SnGe3C2 (space group P3m1), -0.8% biaxial strain in the (0001) plane / DFT (r2SCAN) / perpendicular strain ε⊥ along the (0001) normal 0.309 %
hexagonal LiO, +1.6% (0001) biaxial strain / DFT (r2SCAN) / perpendicular strain ε⊥ along the (0001) normal -0.195 %
Mo2NbSe2Te4 (space group P3m1), -3% (0001) biaxial strain / r2SCAN+rVV10 / perpendicular strain ε⊥ along the (0001) normal 1.340 %
Ti2ZrSe6 (space group R-3), +4.5% (0001) biaxial strain / r2SCAN+D3(BJ) / perpendicular strain ε⊥ along the (0001) normal -2.509 %
B3PAsSb (space group P3m1), -0.75% (0001) biaxial strain / DFT (r2SCAN) / perpendicular strain ε⊥ along the (0001) normal 0.173 %
AlIn4As3Sb2 (space group R3m), -1.5% (0001) biaxial strain / DFT (r2SCAN) / perpendicular strain ε⊥ along the (0001) normal 0.868 %
Pt3SeS3Te2 (space group P3m1), -2.4% (0001) biaxial strain / r2SCAN+D3(BJ) / perpendicular strain ε⊥ along the (0001) normal 5.723 %
Mg2SeTe (space group P3m1), -1% (0001) biaxial strain / DFT (r2SCAN) / perpendicular strain ε⊥ along the (0001) normal 0.842 %
SnHf2S2Se4 (space group P3m1), -1.5% (0001) biaxial strain / r2SCAN+D3(BJ) / perpendicular strain ε⊥ along the (0001) normal 0.773 %
BeRb2Cs2AsP (space group R3m), +1.5% (0001) biaxial strain / DFT (r2SCAN) / perpendicular strain ε⊥ along the (0001) normal -0.630 %
SiGe (space group P3m1), +1.5% (0001) biaxial strain / DFT (r2SCAN) / perpendicular strain ε⊥ along the (0001) normal -0.446 %
wurtzite MgTe (space group P63mc), -0.75% (0001) biaxial strain / DFT (r2SCAN) / perpendicular strain ε⊥ along the (0001) normal 0.586 %
GaIn3Se4 (space group R3m), +1.5% (0001) biaxial strain / r2SCAN+D3(BJ) / perpendicular strain ε⊥ along the (0001) normal -1.109 %
ZnMgO2 (space group P3m1), -1% (0001) biaxial strain / DFT (r2SCAN) / perpendicular strain ε⊥ along the (0001) normal 1.042 %
InScS2 (space group P63/mmc), -1.5% (0001) biaxial strain / hybrid DFT (HSE06) / perpendicular strain ε⊥ along the (0001) normal 0.712 %
Zr2Mg3 (space group R-3m), +2% (0001) biaxial strain / DFT (r2SCAN) / perpendicular strain ε⊥ along the (0001) normal -0.681 %